Calculated properties

Calculations on the transition state of the gas-phase protolysis WOF4 + HN(CH3)2 → WO(N(CH3)2)F3 + HF (singlet path) with ωB97X-D3(BJ) yield a H-F distance (forming bond) of 0.96 Å and a H-F Mayer bond order (forming bond) of 0.86.
Calculations on the reactant-side complex (gas-phase protolysis, RhF6 + PH3 → Rh(PH2)F5 + HF) (spin-3/2 state) with ωB97X-D3(BJ) yield a H-F distance (bond that the reaction forms) of 2.28 Å and a H-F Mayer bond order (bond that the reaction forms) of 0.00.